Calculated properties

compound & symmetry & system & method & electron affinity (EA) [eV] \\
\hline
PbBaCl4 & P4/mmm & (101) facet, 8.2 Å film & v2-sregTM & 3.4 \\
CsIBr2 & R-3m & (11-20) surface, 6.4 Å film & r2SCAN+SOC & 4.0 \\
KLiS & - & (100) film, about 13 Å thick, with Rb for the outermost K & r2SCAN meta-GGA & 1.0 \\
Zn2MgS2Te & Imm2 & (010) facet, 10.2 Å film & rev-vdW-DF2 & 4.0 \\
NaPSe3 & C2/m & (010) facet, 7.7 Å film & GAM & 3.1 \\
AlIn3As4 & P3m1 & (11-20) facet, 10.5 Å film & r2SCAN+rVV10 & 4.0 \\
ZnHgSeTe & Pmn21 & (010) facet, 8.7 Å film & r2SCAN+SOC & 3.9 \\
AcLaS4 & - & (010) film, about 8 Å thick (on the ordered crystal's own axes), with Y for the outermost Ac & r2SCAN meta-GGA & 3.3 \\
CuBaSb & P63/mmc & (11-20) facet, 4.5 Å film & DFT (PBEsol) & 2.6 \\
InSc2N3 & P4/nmm & (001) facet, 13.6 Å film & vdW-DF2 & 4.2 \\
Sc2GeTe4 & P-1 & (001) facet, 12.8 Å film & DFT (PBEsol) & 4.8 \\
NaFrH2 & P4/nmm & (100) facet, 9.0 Å film & HSE06 hybrid DFT & 0.8 \\